We ran r2SCAN on a Br dopant on a F site (Br_{F}) in Ag₂H₂OFI (P2₁) (1 in every 4 substituted) and found that its lattice parameter along the a axis is 5.047 Å, its lattice constant b is 7.932 Å, its unit cell dimension c is 6.293 Å, its avg. dopant–NN distance (2 neighbors) is 2.209 Å and its relative change in volume per atom is 10.20 %.
We ran r2SCAN on MoHfN₂ (P6̄m2) and found that its lattice parameter along the a axis is 3.158 Å and its unit cell dimension c is 10.22 Å.
We ran r2SCAN on Cu₂AuY₃Mg₃ (P31m) and found that its lattice parameter along the a axis is 7.471 Å and its unit cell dimension c is 4.064 Å.
When Ti₈N₃O (C2/m) is calculated with r2SCAN, the lattice parameter along the a axis is 9.542 Å, the lattice constant b is 5.967 Å and the unit cell dimension c is 7.029 Å.
We ran r2SCAN on Al₂ScLa (P4/mmm) and found that its lattice parameter along the a axis is 3.586 Å, its unit cell dimension c is 7.245 Å, its ρ_calc is 4.239 g/cm^3, its nearest-neighbor distance averaged over all atoms is 3.033 Å and its minimum nearest-neighbour distance is 2.938 Å.
We ran r2SCAN on In2SbTe (P4/mmm) and found that its lattice parameter along the a axis is 4.364 Å, its unit cell dimension c is 6.110 Å, its ρ_calc is 6.835 g/cm^3, its nearest-neighbor distance averaged over all atoms is 3.055 Å and its minimum nearest-neighbour distance is 3.055 Å.
We ran r2SCAN on SnIn₂Ag₁₂Au (P4mm) and found that its lattice parameter along the a axis is 4.200 Å and its unit cell dimension c is 16.52 Å.
When Ag₃Cu₂ (C2/m) is calculated with r2SCAN, the lattice parameter along the a axis is 4.589 Å, the lattice constant b is 14.67 Å, the unit cell dimension c is 2.858 Å, the ρ_calc is 9.953 g/cm^3, the nearest-neighbor distance averaged over all atoms is 2.693 Å and the mean interatomic distance between copper and its 12 nearest neighbouring atoms is 2.766 Å.
We ran r2SCAN on ordered Sn₀.₂Si₀.₈C (Cm) and found that its lattice parameter along the a axis is 10.53 Å, its lattice constant b is 3.168 Å and its unit cell dimension c is 7.787 Å.
When a C dopant on a N site (C_{N}) in AgIrBa₂N (P4/mmm) (1 in every 6 substituted) is calculated with r2SCAN, the lattice parameter along the a axis is 5.812 Å, the unit cell dimension c is 3.790 Å, the avg. dopant–NN distance (2 neighbors) is 1.887 Å and the relative change in volume per atom is 0.703 %.
We ran r2SCAN on Sr3Cu2Zn2As4 (P-3m1) and found that its lattice parameter along the a axis is 4.236 Å and its unit cell dimension c is 15.82 Å.
When Cu substituting for Zn in Nb2MoZn (P4/mmm) (10% Cu) is calculated with r2SCAN, the lattice parameter along the a axis is 3.280 Å, the unit cell dimension c is 6.077 Å, the avg. dopant–NN distance (14 neighbors) is 2.949 Å and the relative change in volume per atom is -0.284 %.
We ran r2SCAN on a substitutional Ru atom (Ru_{Si}) in Si (1 in every 54 substituted) and found that its lattice parameter along the a axis is 5.442 Å, its avg. dopant–NN distance (4 neighbors) is 2.321 Å and its relative change in volume per atom is -0.205 %.
We ran r²SCAN+D3(BJ) on WNbS4 (P-6m2) and found that its lattice parameter along the a axis is 3.247 Å and its unit cell dimension c is 12.24 Å.
We ran r2SCAN on Sc2Ir3Sn2 (R3m) and found that its lattice parameter along the a axis is 4.515 Å and its unit cell dimension c is 21.92 Å.
We ran r2SCAN on Ta2WCN2 (P1) and found that its lattice parameter along the a axis is 2.886 Å, its lattice constant b is 5.163 Å and its unit cell dimension c is 5.228 Å.
When an I dopant on a Cl site (I_{Cl}) in PbCO₂Cl (C2/m) (1 in every 8 substituted) is calculated with HSE06, the lattice parameter along the a axis is 6.118 Å, the lattice constant b is 6.058 Å, the unit cell dimension c is 9.851 Å, the avg. dopant–NN distance (15 neighbors) is 3.654 Å and the relative change in volume per atom is 4.880 %.
We ran HSE06 on a Ta dopant on a Th site (Ta_{Th}) in ThNF (R3̄m) (1 in every 8 substituted) and found that its lattice parameter along the a axis is 3.957 Å, its unit cell dimension c is 20.44 Å, its avg. dopant–NN distance (8 neighbors) is 2.594 Å and its relative change in volume per atom is -1.330 %.
We ran r2SCAN on ordered Sn₁.₅Si₁.₅N₄ (C2) and found that its lattice parameter along the a axis is 9.706 Å, its lattice constant b is 7.034 Å and its unit cell dimension c is 6.770 Å.
When Sr3Cu3Zn8 (Immm) is calculated with r2SCAN, the lattice parameter along the a axis is 4.326 Å, the lattice constant b is 10.43 Å and the unit cell dimension c is 12.36 Å.
We ran r2SCAN on Sn₄GaAu₅ (P1) and found that its lattice parameter along the a axis is 5.567 Å, its lattice constant b is 6.410 Å and its unit cell dimension c is 6.849 Å.
When SnAg₅ (R32) is calculated with r2SCAN, the lattice parameter along the a axis is 5.111 Å and the unit cell dimension c is 14.49 Å.
When HfBaAs₂O₈ (C2/m) is calculated with r2SCAN, the lattice parameter along the a axis is 8.595 Å, the lattice constant b is 5.570 Å and the unit cell dimension c is 7.956 Å.
When Y4Au3Zn (P4/mmm) is calculated with r2SCAN, the lattice parameter along the a axis is 3.591 Å and the unit cell dimension c is 14.22 Å.